Within r2SCAN+rVV10, kurnakovite (MgB₃O₃(OH)₅·5H₂O) is found to have an elastic stiffness constant C11 of 97.0 GPa, an elastic stiffness constant C12 of 28.8 GPa, an elastic stiffness constant C13 of 26.1 GPa, an elastic stiffness constant C22 of 94.3 GPa, an elastic stiffness constant C23 of 25.2 GPa and an elastic stiffness constant C33 of 64.2 GPa. Br1 Cl4 I3 K8 (No. 166) was studied in r2SCAN+rVV10, where its cell volume per atom equals 35 A^3/atom. LiTiSi2O6 (C2/c) was studied in r2SCAN+U, where its Nv at 300 K equals 9.2e+20 per cm³, its spacing between the uppermost valence band and the next one of like spin equals 0.02 eV and its ΔE to VB top of opposite spin equals 2.98 eV. Within r2SCAN+U, Cl8 Li2 Np1 Sn1 (No. 2) is found to have an E above hull of 85 meV per atom and a volumetric mass density of 3.21 g cm⁻³. Cu2 Ga1 Ge1 La1 (No. 129) was studied in r2SCAN meta-GGA, where its Re εr at 633 nm wavelength equals -1.4 and its absorptive part ε2 of the complex permittivity for 633 nm light equals 14. I5 K4 Na1 (No. 166) was studied in r2SCAN+rVV10, where its computed energy band gap equals 4.5 eV. As1 Fr1 S3 (No. 71) was studied in r2SCAN+rVV10, where its splitting of the top two valence bands equals 0.07 eV. Ag1 Lu1 Se2 (No. 19) was studied in r2SCAN meta-GGA, where its electron m* (∥ a) equals 0.37 m₀, its me* along b equals 1.6 m₀ and its electron effective mass along c equals 2.1 m₀. Within HSE06 hybrid DFT, Ga6 La4 O15 (No. 46) is found to have a computed energy band gap of 4.7 eV. Within r2SCAN meta-GGA, Ga2 Mn1 Nb6 (No. 189) is found to have a Drude plasma frequency of 3.55 eV, a root mean square (RMS) electron velocity on the Fermi surface of 3.29 ×10⁵ m/s, a λ × ρ0 of 14.1 ×10⁻¹⁶ Ω m², a minimum plasma energy ħω_p of 2.21 eV, a largest principal value of ωp of 5.30 eV and a product of resistivity and electron mean free path along the most favourable axis of 6.53 ×10⁻¹⁶ Ω m². C₁₅H₁₄N₂OS (No. 2) was studied in r2SCAN+rVV10 shifted to the HSE06 gap, where its refractive index in the long-wavelength limit equals 1.82, its electronic dielectric constant equals 3.31, its real part of the complex refractive index at 589 nm equals 1.88, its birefringence in the long-wavelength limit equals 0.198, its double refraction for 589 nm light equals 0.236 and its Abbe's number equals 17. Cl4 Rb1 Y1 (No. 15) was studied in r2SCAN+rVV10, where its electron effective mass mn* (density of states) equals 5.6 m₀, its electron effective density of states (Nc) at 300 K equals 3.3e+20 per cm³, its energy offset of the second conduction band from the first equals 0.11 eV, its hole effective mass mh* equals 3.7 m₀, its density-of-states mass md* for holes equals 4.3 m₀ and its Nv at 300 K equals 2.3e+20 per cm³.